Calculated properties

HSE06+D3 run on rhombohedral Bi2SrO4 (#166), nanosheet, 1 layer finished: average nearest-neighbor distance ⟨d_NN⟩ = 2.160 Å, thickness t measured between outermost atomic centres = 6.284 Å, lattice constant a = 3.952 Å
PET-OMat-S (machine-learned potential) run on tetragonal Sn2CuLi2 (#141) finished: volume per atom = 19 Å³/atom
DFT (PBEsol) run on rhombohedral Sc8C3Se4O (#166), neutral V_Sc center (next to 3 C), 32-atom cell finished: mean density of states in a window of roughly ±0.4 eV centred on E_F = 0.217 states/eV per atom
r2SCAN meta-GGA run on tetragonal Al6Co2Rh3Ru (#123), neutral V_Rh center (next to 8 Al, 2 Co and 4 Rh), 48-atom cell, from the pure elements finished: E_f = 2.6 eV